Calculations on CdZnS2 in R3m (-0.5% biaxial strain in the (10-10) plane) with PET-OMat-S (machine-learned potential) yield a volume of 23 Å³/atom.
Calculations on tetragonal BiAlO3 in P4mm, #99 (P = 2 GPa) with LDA (remark: doubtful: it relaxed to a cell whose proportions differ from the given one's by over 8%) yield a volume of 11 Å³/atom.